First-principles data

(010)-oriented monoclinic Zr$_2$Hf$_4$CN$_5$ surface in C2/m, film 14.5 angstroms in thickness
functional: DFT-r2SCAN
mean distance to the nearest neighbour: 2.217 Å
distance between the film's outermost nuclei: 12.76 Å
shortest distance between two atoms: 2.158 Å

cubic Ba-Pt-Sn compound Ba$_3$Pt$_4$Sn$_4$ in I$\bar{4}$3m
functional: HISS
Poisson's ratio (Hill average): 0.438